{"formula": "Cr2S3 (chromium sesquisulfide)", "sg": "P2_1/m", "xc": "r2SCAN shifted to the HSE06 gap", "refractive index extrapolated to infinite wavelength": 3.09, "ε_inf": 9.54, "real part of the complex refractive index at 589 nm": 3.89, "long-wavelength Δn": 0.208, "optical anisotropy Δn (589 nm)": 0.456, "energy at which direct absorption first reaches 1 per micrometre [eV]": 2.11}
{"formula": "Cs3Au3As2", "sg": "R-3m", "xc": "r2SCAN+rVV10", "VB1–VB2 splitting [eV]": 0.11}
{"formula": "Tl3AcBi2Te6", "sg": "C2/m", "xc": "r2SCAN+rVV10", "main component V_zz of the EFG tensor at Bi [×10²¹ V/m²]": -5.27, "η of the EFG at Bi": 0.45, "magnitude of C_Q(Bi) [MHz]": 53.8, "highest nuclear quadrupole resonance frequency of bismuth [MHz]": 8.81, "main component V_zz of the EFG tensor at Ac [×10²¹ V/m²]": 6.37, "η of the EFG at Ac": 0.55}
{"formula": "Ca3V2O3S4", "sg": "P6_3", "xc": "r²SCAN", "N_v at 300 K [per cm³]": 3.9e+20, "energy offset ΔE to the next same-spin valence band [eV]": 0.00, "energy spacing ΔE between the α- and β-spin valence-band tops [eV]": 0.82}
{"formula": "KYbP2O7·2H2O", "sg": "P2_1/c", "xc": "r²SCAN", "density-of-states mass of conduction electrons [m0]": 10, "N_c at 300 K [per cm³]": 8e+20, "E(next same-spin CB) − E(lowest CB) [eV]": 0.00, "energy separation to the opposite-spin conduction band minimum [eV]": 4.60, "hole effective mass [m0]": 43, "valence-band density-of-states effective mass [m0]": 11}
{"formula": "Ce2Te4O11", "sg": "C2/c", "xc": "r2SCAN+U", "energy offset ΔE to the next same-spin valence band [eV]": 0.00, "energy spacing ΔE between the α- and β-spin valence-band tops [eV]": 2.33}
{"formula": "ZrTi2Nb", "sg": "P4/mmm", "xc": "r²SCAN", "main component V_zz of the EFG tensor at Zr [×10²¹ V/m²]": -4.43, "η of the EFG at Zr": 0.00, "magnitude of C_Q(Zr) [MHz]": 18.8, "highest nuclear quadrupole resonance frequency of zirconium [MHz]": 5.65, "main component V_zz of the EFG tensor at Ti [×10²¹ V/m²]": 0.75, "η of the EFG at Ti": 0.00}
{"formula": "Ti4Nb3In", "sg": "P4/mmm", "xc": "r²SCAN", "Ti 3d electron count per atom (filled states)": 2.8, "occupied Ti 3d band center relative to the Fermi level [eV]": -1.22, "Nb 4d electron count per atom (filled states)": 4.5, "occupied Nb 4d band center relative to the Fermi level [eV]": -1.47, "In 5s electron count per atom (filled states)": 1.1, "occupied In 5s band center relative to the Fermi level [eV]": -6.37}